The complex formed by gallium-site calcium and gallium-site titanium in β-Ga₂O₃ (charge 0, on the Ga site with 6 O at 1.94 to 2.07 Å) was studied in r2SCAN (remark: such values missed their lab check), where its initial-state O 1s binding-energy shift from the perfect crystal (one atom 1.3 Å from the defect's centre) equals 0.32 eV, its initial-state O 1s binding-energy shift from the perfect crystal (one atom 1.5 Å from the defect's centre) equals -0.15 eV, its initial-state O 1s binding-energy shift from the perfect crystal (one atom 2.5 Å from the defect's centre) equals 0.43 eV, its initial-state O 1s binding-energy shift from the perfect crystal (one atom 2.6 Å from the defect's centre, the lower in value of 2 sorts there) equals -0.85 eV, its initial-state O 1s binding-energy shift from the perfect crystal (one atom 2.6 Å from the defect's centre, the higher in value of 2 sorts there) equals 0.08 eV and its initial-state O 1s binding-energy shift from the perfect crystal (one atom 2.7 Å from the defect's centre) equals -0.52 eV.
Within r2SCAN, B on Si's site next to P on Si's site in HfSiO4 [I41/amd] (charge 0) (remark: such values missed their lab check) is found to have an initial-state O 1s binding-energy shift from the perfect crystal (one atom 4.1 Å from the defect's centre) of -0.05 eV and an initial-state O 1s binding-energy shift from the perfect crystal (one atom 4.2 Å from the defect's centre) of 0.08 eV.
The complex formed by zirconium-site magnesium and an oxygen-site vacancy in baddeleyite (ZrO₂) (charge -2, on the O site with 4 Zr at 2.15 to 2.27 Å) was studied in r2SCAN (remark: such values missed their lab check), where its initial-state O 1s binding-energy shift from the perfect crystal (one atom 3.1 Å from the defect's centre, the higher in value of 2 sorts there) equals -0.35 eV, its initial-state O 1s binding-energy shift from the perfect crystal (one atom 3.2 Å from the defect's centre) equals -0.85 eV, its initial-state O 1s binding-energy shift from the perfect crystal (one atom 3.4 Å from the defect's centre) equals -0.15 eV, its initial-state O 1s binding-energy shift from the perfect crystal (one atom 3.5 Å from the defect's centre) equals -0.14 eV and its initial-state O 1s binding-energy shift from the perfect crystal (one atom 4.3 Å from the defect's centre) equals -0.33 eV.
Zn on Al's site next to interstitial Cu in alpha-Al2O3 [R-3c] (charge 0) was studied in r2SCAN (remark: such values missed their lab check), where its initial-state O 1s binding-energy shift from the perfect crystal (mean over 3 atoms 1.7 Å from the defect's centre) equals -0.25 eV, its initial-state O 1s binding-energy shift from the perfect crystal (mean over 3 atoms 2.3 Å from the defect's centre) equals 0.30 eV, its initial-state O 1s binding-energy shift from the perfect crystal (mean over 3 atoms 3.4 Å from the defect's centre) equals -0.19 eV and its initial-state O 1s binding-energy shift from the perfect crystal (mean over 3 atoms 4.1 Å from the defect's centre) equals 0.42 eV.
Within r2SCAN, P on Si's site next to a vacancy of Zr in ZrSiO4 [I41/amd] (charge -3) (remark: such values missed their lab check) is found to have an initial-state O 1s binding-energy shift from the perfect crystal (mean over 2 atoms 1.4 Å from the defect's centre) of -0.84 eV, an initial-state O 1s binding-energy shift from the perfect crystal (mean over 2 atoms 2.5 Å from the defect's centre) of -2.04 eV, an initial-state O 1s binding-energy shift from the perfect crystal (mean over 2 atoms 2.8 Å from the defect's centre) of -0.07 eV, an initial-state O 1s binding-energy shift from the perfect crystal (mean over 2 atoms 2.9 Å from the defect's centre) of -1.90 eV, an initial-state O 1s binding-energy shift from the perfect crystal (mean over 2 atoms 3.9 Å from the defect's centre) of -1.78 eV and an initial-state Si 2p binding-energy shift from the perfect crystal (one atom 4.5 Å from the defect's centre) of -1.29 eV.